Simulation summary

LDA run on Sn2TaNbO7 [Cm] (remark: doubtful: it includes the strain energy of another functional's geometry) finished: energy of mixing from Sn2Nb2O7 and Sn2Ta2O7 in the C2/m structure = 0.954 meV/atom